MoSe2 in P63/mmc
functional: strained cells' levels (r2SCAN, without spin-orbit coupling)
DP constant for holes: 4.1 eV

AgHoTe2 in P-421m
functional: DFT (r2SCAN)
DP constant for holes: 1.8 eV
AMSET hole mobility along the second-best axis at room temperature: 85 cm² V⁻¹ s⁻¹

Mg2P2Se6 in P-31m, trigonal, temperature: 300, carriers: holes, doping: 19
functional: DFT (r2SCAN)
DP constant for holes: 0.8 eV
electronic contribution to the dielectric constant as entered in AMSET: 5.9

InGa2AsTe3 in Cm, monoclinic, temperature: 300, bands: hse06, carriers: holes, doping: 19
functional: strained cells' levels (r2SCAN, without spin-orbit coupling)
DP constant for holes: 2.3 eV